Task: estimate the SCAN+rVV10 result for La₂O₆PdZn (space group R-3).
Answer: hole effective mass mh* harmonically averaged over directions 2.412 m_e

Task: estimate the PET-OMat-S (machine-learned potential) result for CoNb₅Zn₄ (space group P4/mmm) (remark: without LO-TO splitting).
Answer: highest phonon wavenumber at q = 0 (without LO–TO splitting) 231 1/cm

Q: What does SevenNet-l3i5 (machine-learned potential) give for NaBa2O6I (space group Fm-3m)?
A: The longitudinal acoustic velocity (polycrystalline average) is 4.883 km s⁻¹, the vt (polycrystal) is 2.779 km s⁻¹ and the Debye temperature from elastic constants is 371.7 K.

Q: What does B1WC give for O₇PbTi₃ (space group P2₁/m) (uniaxially strained by +1.5% along [010])?
A: The theoretical lowest direct bandgap is 3.605 eV.

Task: estimate the HISS result for NiPt₂Zr (space group I4/mmm) (remark: without LO-TO splitting).
Answer: highest phonon wavenumber at q = 0 (without LO–TO splitting) 203 1/cm

Task: estimate the LDA+SOC result for Ba₂MgO₆Se (space group Fm-3m).
Answer: theoretical lowest direct bandgap 0.751 eV

Q: What does DFT (r2SCAN) give for GeV₃ (space group Cmcm)?
A: The density ρ is 7.019 g/cm³, the mean NN distance is 2.519 Å, the a-axis lattice constant is 5.648 Å, the b is 8.802 Å, the c lattice constant is 4.291 Å and the mean distance between the germanium site and the 14 closest atoms is 2.801 Å.

Task: estimate the PET-OMat-S (machine-learned potential) result for NaSbTe₂ (space group R3m).
Answer: bulk modulus B 30 GPa